Crystal	Symmetry	Case	Method	Calculated band gap [eV]
K2NaNbSe4	I-42m	(100) surface, 12.0 Å film	HISS	2.79
VW	-	film with its surfaces parallel to the (001) planes, ~9 Å slab cut parallel to {110} of the cubic parent structure, with Hf occupying the outermost V sites	DFT (PBEsol)	0.00